Calculated properties

1. α-cristobalite SiO2(101) terminated by 4.9 non-geminal single silanol groups per nm², reaction O-Ni(C5H5)* + NH3 → O-Ni(NH2)* + CpH (co-reactant's ligand exchange; following O-H* + NiCp2 → O-Ni(C5H5)* + CpH; the grafted Ni is bonded to one O of the surface), periodic surface cell, 1.63 nm²: transition-state theory on RPBE//r²SCAN+rVV10 (remark: r2SCAN+rVV10 missed its lab check on barriers) log10 of the reaction rate per free site in s⁻¹ from the gas at 1 Torr and 100 °C -22.1, log10 of the reaction rate per free site in s⁻¹ from the gas at 1 Torr and 200 °C -17.0, log10 of the reaction rate per free site in s⁻¹ from the gas at 1 Torr and 300 °C -13.7, log10 of the reaction rate per free site in s⁻¹ from the gas at 1 Torr and 400 °C -11.3, log10(k/s⁻¹) from the adsorbed state at 100 °C -15.7, log10(k/s⁻¹) from the adsorbed state at 200 °C -9.7
2. H-terminated Si(110) (one H per surface Si atom), reaction Si-H* + AlMe3 → Si-AlMe2* + CH4 (ligand exchange on a hydrogen-ended surface), slab area 1.25 nm² per cell: transition-state theory on HSE06-D3(BJ)//r²SCAN+rVV10 with a CCSD(T) cluster correction (remark: not checked against measurements) log10 of the reaction rate per free site (s⁻¹) from the gas phase at 1 Torr and 100 °C -13.1, log10 of the reaction rate per free site (s⁻¹) from the gas phase at 1 Torr and 200 °C -10.3, log10 of the reaction rate per free site (s⁻¹) from the gas phase at 1 Torr and 300 °C -8.5, log10 of the reaction rate per free site (s⁻¹) from the gas phase at 1 Torr and 400 °C -7.1, log10(k/s⁻¹) from the adsorbed state at 100 °C -6.2, log10(k/s⁻¹) from the adsorbed state at 200 °C -2.2
3. otherwise Cl-passivated Ge(001)-2×1 surface, reaction SiH3CH3(g) → SiH3* + CH3* (dissociative adsorption) at the two atoms of one dimer (bare Ge and bare Ge), periodic surface cell, 2.56 nm²: transition-state theory on HSE06-D3(BJ)//r²SCAN+rVV10 (remark: r2SCAN+rVV10 missed its lab check on barriers; a higher saddle may lie on the way) log10 of the reaction rate per free site in s⁻¹ from the gas at 1 Torr and 300 °C -5.0, log10 of the reaction rate per free site in s⁻¹ from the gas at 1 Torr and 400 °C -4.0, log10 of the reaction rate per free site in s⁻¹ from the gas at 1 Torr and 500 °C -3.3, log10(k/s⁻¹) from the adsorbed state at 300 °C -2.6, log10(k/s⁻¹) from the adsorbed state at 400 °C -0.5, log10(k/s⁻¹) from the adsorbed state at 500 °C 1.2
4. (0001)-oriented beta-Si3N4 with surface concentrations of 6.0 NH2/nm2 and 6.0 NH/nm2, reaction N-Zr(C5H5)(NH2)2* + NH3 → N-Zr(NH2)3* + CpH (co-reactant's ligand exchange; following N-H* + ZrCp(NMe2)3 → N-Zr(C5H5)(NMe2)2* + HNMe2 and then N-Zr(C5H5)(NMe2)2* + NH3 → N-Zr(C5H5)(NH2)(NMe2)* + HNMe2 and then N-Zr(C5H5)(NH2)(NMe2)* + NH3 → N-Zr(C5H5)(NH2)2* + HNMe2; the grafted Zr is bonded to one NH of the surface), slab area 1.50 nm² per cell: transition-state theory on HSE06-D3(BJ)//r²SCAN+rVV10 (remark: r2SCAN+rVV10 missed its lab check on barriers; a higher saddle may lie on the way) log10 of the reaction rate per free site (s⁻¹) from the gas phase at 1 Torr and 100 °C -15.1, log10 of the reaction rate per free site (s⁻¹) from the gas phase at 1 Torr and 200 °C -11.3, log10 of the reaction rate per free site (s⁻¹) from the gas phase at 1 Torr and 300 °C -8.8, log10 of the reaction rate per free site (s⁻¹) from the gas phase at 1 Torr and 400 °C -7.0, log10(k/s⁻¹) from the adsorbed state at 100 °C -11.3, log10(k/s⁻¹) from the adsorbed state at 200 °C -5.9